Q: What does revPBE+D3(BJ) give for GeF2 (Pnma) (+1.5% biaxial strain in the (001) plane, other dimensions held)?
A: The electron effective mass m* is 1.07 m_e.